Crystal & experiment & Theory & Remark & Result \\
\hline
TiN/GaAs(001) metal-semiconductor junction & TiN on GaAs: Schottky barrier for electrons = 0.61 eV (298 K, FATFET gate, oxygen-containing evaporated TiN film under Au, ideality factor 1.12, forward I-V) & r²SCAN with HSE06 band edges & this method failed a lab check: a barrier's change between two contacts on one III–V crystal; this method failed a lab check: a barrier's change between two nitrides or other such compounds on Si or Ge & n-type Schottky barrier height 0.954 eV; p-type Schottky barrier height 0.272 eV \\
ErMg(100) (Pm$\bar{3}$m) on Sr$_{2}$TiO$_{4}$(001) (I4/mmm) & - & r²SCAN+rVV10 with HSE06 band edges & this method failed a lab check: a barrier's change between two metals on one substrate; 4f levels left out & n-type Schottky barrier height -0.0984 eV; p-type Schottky barrier height 3.63 eV \\
P6322 Ni3N(10-11) on P21/c As2Se3(010) & - & r²SCAN+rVV10 with HSE06 band edges & this method failed a lab check: a barrier's change between two metals on one substrate & n-type Schottky barrier height 1.09 eV; p-type Schottky barrier height 0.873 eV \\
NiGa/AlAs(001) metal-semiconductor junction & - & r²SCAN with HSE06 band edges & this method failed a lab check: a barrier's change between two contacts on one III–V crystal; this method failed a lab check: a barrier's change between two nitrides or other such compounds on Si or Ge & n-type Schottky barrier height 0.942 eV; p-type Schottky barrier height 1.05 eV \\
I4/mmm MoSi2(110) on R-3m RbHoS2(0001), fit 2 & - & r²SCAN+rVV10 with HSE06 band edges & this method failed a lab check: a barrier's change between two metals on one substrate; 4f levels left out & n-type Schottky barrier height 2.87 eV; p-type Schottky barrier height 0.281 eV \\
TiAl(101) on LaScO3(100) (orthorhombic perovskite structure) & - & r²SCAN+rVV10 with HSE06 band edges & - & n-type Schottky barrier height 1.43 eV \\
Pm-3m YZn(110) on P-4m2 AlInAs2(100) [zincblende (110)] & - & r²SCAN+rVV10 with HSE06 band edges & this method failed a lab check: a barrier's change between two metals on one substrate & n-type Schottky barrier height 0.380 eV; p-type Schottky barrier height 1.02 eV \\
LiTaO$_{3}$(11$\bar{2}$0) (lithium niobate type) with a Ta(110) overlayer & - & r²SCAN+rVV10 with HSE06 band edges & - & n-type Schottky barrier height 1.18 eV \\